Simulation summary

formula, case, theory, remark, C_Q(¹⁷O) [MHz]
amorphous gallium-zinc oxide (5:1 Ga:Zn), "O atom (bonded to 3 Ga; 3.59 Å from the defect) at interstitial H (charge +1; as a hydroxyl; nearest metals Ga at 2.3 Å, Ga at 2.5 Å, Zn at 2.6 Å, Ga at 2.6 Å and Zn at 3.1 Å)", HSE06 on r²SCAN geometries, such values missed their lab check; a learned potential made the glass, -5.82
amorphous In-Ga-Zn-O (In:Ga:Zn = 1:2:1), "O atom (bonded to 2 Ga and 1 Zn; 3.19 Å from the defect) at an O vacancy (charge +2; the missing O was bonded to 1 In and 2 Ga; nearest metals Ga at 2.1 Å, Ga at 2.3 Å, In at 3.2 Å, In at 3.4 Å and Ga at 3.5 Å)", HSE06 on r²SCAN geometries, such values missed their lab check; a learned potential made the glass; the structure isn't a minimum in HSE06; includes a lasting rearrangement of the glass, 6.22